DFT results

r2SCAN+rVV10 predicts that the etch step (*GeH)(*Si)2Si(OH) + HF(g) + H2O(g) → (*GeH)(*Si)2SiF + H2O(g) + H2O(g) (HF replacing OH, with H2O as the proton's relay) on Si0.5Ge0.5(100) with Si–OH and Ge–H on every dimer, alternating between the two sides of the row (attack on the 1.66 Å bond of Si, initial distances to O, Si, Si and Ge of 1.66, 2.35, 2.36 and 2.47 Å respectively, 1.22 nm² slab cell) (remark: one random arrangement of the alloy) has a length of the new silicon–fluorine bond in the reaction product of 1.62 angstrom. r2SCAN+rVV10 predicts that the etch step (*O)(*Si)(*SiF)SiF + F(g) → (*O)(*SiF)SiF2 + *Si• (F• breaking the Si-Si back bond; O inserted in one of its back bonds) on Si(100)-(2×1), with one F on each dimer atom (1.18 nm² cell) (remark: its electronic state is in doubt) has a r(Si–F) for the newly formed bond, product of 1.58 angstrom. r2SCAN+rVV10 predicts that the etch step (*O)3Si(OH) + HF(g) + NH3(g) → (*O)3SiF + H2O(g) + NH3(g) (HF replacing OH, with NH3 as the proton's relay) on amorphous SiO2 with 1.4 free OH per nm² (at the Si that starts bonded to O at 1.62, O at 1.63, O at 1.65 and O at 1.66 Å, whose 1.62 Å bond breaks, 1.45 nm² cell) (remark: one patch of a glass that a learned potential made; one site of one small amorphous model; the surface is metastable, as it has a lower form) has a length of the new silicon–fluorine bond in the reaction product of 1.58 angstrom.